Calculated properties

Calculations on a Ga atom (bonded to 4 O; 3.33 Å from the defect) at an O vacancy holding two H (charge 0; as two H on metals; the missing O was bonded to 1 Ga and 3 Zn; nearest metals Zn at 1.7 Å, Zn at 1.9 Å, Zn at 2.5 Å, Ga at 3.1 Å and In at 3.4 Å) in InGaZnO4 with an amorphous structure with r²SCAN (remark: not checked against measurements; a learned potential made the glass; with the core hole its sign may differ) yield an initial-state Ga 1s core-level shift (CLS) from the mean Ga binding energy in the defect-free film of -0.25 eV and an initial-state Ga 1s core-level binding energy shift relative to the same atom in the defect-free structure of -0.16 eV.